Pt2Si (I4/mmm), free-standing 1.43 nm thick (112) film, 7 atomic layers by RPBE on rescaled r2SCAN geometries (remark: this method missed its lab check on elements' work functions) => work function 5.10 eV
1,3-CHD/Rh(100), 1.82 nm² cell, chd: 1,3-cyclohexadiene by rev-vdW-DF2 (remark: at best metastable in rev-vdW-DF2) => φ (coverage 1.1 nm⁻²) 4.31 eV, average Bader charge per adsorbate at a coverage of 1.1 nm⁻² -0.13 e
orthorhombic NiSi (Pnma, no. 62), substrate-free layer, 1.28 nm thick, parallel to the (100) plane, 20 atomic planes, both surfaces ending in Si 0.87 Å above the adjacent Ni plane as cut, ordered O overlayer adsorbed on the upper surface at a coverage of 5.4 atoms nm⁻² by r2SCAN meta-GGA (remark: this method missed its lab check on elements' work functions) => average work function of the top and bottom surfaces 5.48 eV
trigonal Al$_3$Pd$_2$ (P$\bar{3}$m1, no. 164), substrate-free layer, 3 nm thick, parallel to the (10$\bar{1}$0) plane, 25-layer slab, Al-terminated on both sides by r2SCAN meta-GGA (remark: this method missed its lab check on elements' work functions) => work function 4.06 eV
trigonal Al$_3$Cu$_2$ (P$\bar{3}$m1, no. 164), substrate-free layer, 2.91 nm thick, parallel to the (10$\bar{1}$0) plane, 25-layer slab, Al-terminated on both sides by RPBE on rescaled r2SCAN geometries (remark: this method missed its lab check on elements' work functions) => work function 4.30 eV
tetragonal HfAl$_3$ (I4/mmm, no. 139), substrate-free layer, 1.88 nm thick, parallel to the (101) plane, tI8 D0₂₂ lattice, 21-layer slab cut 0.90 Å above the next Al layer, Al termination top and bottom by r2SCAN meta-GGA (remark: this method missed its lab check on elements' work functions; partly reconstructed from the ideal cut) => work function 4.18 eV
initially bare TiN(100), after adsorbing 11.2 S per nm², 0.71 nm² cell by RPBE//r2SCAN+rVV10 (remark: a rebuilt layer, which a real surface needn't reach) => work function 5.90 eV, Δφ vs. the unmodified surface 3.27 eV
CO* on Al/Cu-terminated θ-CuAl$_2$(101), cell cross-section 1.41 nm^2 by rev-vdW-DF2 (remark: the surface itself rearranges) => φ (coverage 8.5 nm⁻²) 4.83 eV, average Bader charge per adsorbate at a coverage of 8.5 nm⁻² -1.47 e, φ (coverage 10.7 nm⁻²) 4.83 eV, average Bader charge per adsorbate at a coverage of 10.7 nm⁻² -1.23 e, φ (coverage 12.8 nm⁻²) 4.78 eV, average Bader charge per adsorbate at a coverage of 12.8 nm⁻² -1.08 e
adlayer of Me-amd on Al/Cu-terminated η2-CuAl(001) (axes b < c < a), 1.48 nm² cell, Me-amd: N,N'-dimethylacetamidinate by rev-vdW-DF2 (remark: a forced packing, past saturation) => φ (coverage 4.1 nm⁻²) 1.83 eV, average Bader charge per adsorbate at a coverage of 4.1 nm⁻² -0.99 e
tetragonal Ta$_2$Si (I4/mcm, no. 140), substrate-free layer, 0.29 nm thick, parallel to the (110) plane, 3 atomic layers, Ta termination top and bottom, bulk-truncated d$_{12}$(Ta–Si) = 0.75 Å by RPBE on rescaled r2SCAN geometries (remark: this method missed its lab check on elements' work functions; the relaxation wasn't fully converged) => work function 3.88 eV
orthorhombic PdSi (Pnma, no. 62), substrate-free layer, 1.23 nm thick, parallel to the (001) plane, 16 atomic layers, Si termination top and bottom, bulk-truncated d$_{12}$(Si–Pd) = 0.73 Å by r2SCAN meta-GGA (remark: this method missed its lab check on elements' work functions) => work function 4.62 eV
F-adsorbed Au(100) (θ = 23.8 F/nm², initially adsorbate-free surface), 1.34 nm^2 surface supercell by rev-vdW-DF2//r2SCAN+rVV10 (remark: a rebuilt layer, which a real surface needn't reach; r2SCAN+rVV10 missed its lab check on level shifts) => work function 7.72 eV, Δφ vs. the unmodified surface 2.41 eV
tetragonal NbAs (I4$_1$md, no. 109), substrate-free layer, 0.69 nm thick, parallel to the (100) plane, 4-atomic-layer slab, ordered O adsorption on the top side at a coverage of 2.4 × 10¹⁴ atoms/cm² by PBEsol on rescaled r2SCAN geometries (remark: this method missed its lab check on elements' work functions) => average work function of the top and bottom surfaces 4.61 eV
F-adsorbed Pd(111) (θ = 15.3 F/nm², initially adsorbate-free surface), 0.79 nm^2 surface supercell by rev-vdW-DF2//r2SCAN+rVV10 (remark: a rebuilt layer, which a real surface needn't reach; its electronic state is in doubt; r2SCAN+rVV10 missed its lab check on level shifts; r2SCAN+rVV10's magnetism here may be an artefact) => work function 6.67 eV, Δφ vs. the unmodified surface 1.17 eV
cubic AlSc (Pm$\bar{3}$m, no. 221), substrate-free layer, 1.43 nm thick, parallel to the (110) plane, 6-layer slab by PBEsol on rescaled r2SCAN geometries (remark: this method missed its lab check on elements' work functions) => work function 3.64 eV